| crystal | symmetry | case | theory | remark | result | lab value |
|---|---|---|---|---|---|---|
| tetragonal WSi2 | I4/mmm | - | r2SCAN meta-GGA | - | modulus of rigidity (G) 208 GPa; elastic modulus 482 GPa | shear modulus = 204 GPa, Young's modulus = 467.9 GPa |
| orthorhombic Nd$_2$EuVSe$_6$ | Pnnm | - | r2SCAN meta-GGA | 4f moments left out; the magnetic order is undecided | site magnetic moment (max.) 6.61 μ_B; magnetization 0.38 T; magnitude of the spin polarization at the Fermi level 89 %; energy change from FM to the most stable non-FM ordering 3 meV per magnetic atom | - |
| orthorhombic Cs$_4$PH$_2$I$_3$ (110) | Fmm2 | - | r2SCAN meta-GGA | - | E$_{surf}$ 0.1 J/m^2 | - |
| ScCo2Pt | Pmmn | - | r2SCAN meta-GGA | - | site magnetic moment (max.) 1.91 μ_B; magnetization 0.65 T; magnitude of the spin polarization at the Fermi level 44 %; energy change from FM to the most stable non-FM ordering 15 meV per magnetic atom | - |
| rhombohedral Ga$_2$GeSi$_2$Te$_3$ | R3m | - | HSE06 hybrid DFT | - | calculated min. direct gap 0.82 eV; calculated E$_g$ (with SOC) 0.42 eV | - |
| orthorhombic LuWN$_3$ | Pnma | - | r2SCAN meta-GGA | - | ρ$_{calc}$ 11.62 g cm⁻³; atomization energy per atom 6.46 eV per atom; Fermi-level density of states 0.002 per eV per atom | - |
| tetragonal MnInAl$_2$ | P4/mmm | - | r2SCAN meta-GGA | - | site magnetic moment (max.) 3.28 μ_B; magnetization 0.54 T; magnitude of the spin polarization at the Fermi level 18 %; energy change from FM to the most stable non-FM ordering 26 meV per magnetic atom | - |
| rhombohedral Cs$_8$HgTl$_4$In$_6$ | R-3 | non-spin-polarized | r²SCAN+rVV10 | - | incompressibility 12 GPa | - |
| triclinic VMoO$_5$F | P1 | - | r²SCAN+rVV10 | - | net magnetic moment μ 0.0 Bohr magnetons per atom | - |
| hexagonal LiCaP | P6$_3$mc | - | r2SCAN meta-GGA | - | volume 19 Å^3/atom | - |
| Mg5P2Te2 | Pbam | - | r²SCAN+rVV10 | - | formation energy per atom -0.8 eV per atom | - |
| cubic Lu$_3$InC | Pm-3m | - | r2SCAN meta-GGA | - | formation energy per atom -0.7 eV per atom | - |